First-principles data

| Formula | Space group | System | Theory | Remark | Distance from the K atom to its nearest neighbour, P (charge -1) [Å] |
|---|---|---|---|---|---|
| InAl3P4 | P-43m | K interstitial (K_i), alloy with ordered site occupancies | DD-RSH-CAM | this charge state isn't settled | 2.76 |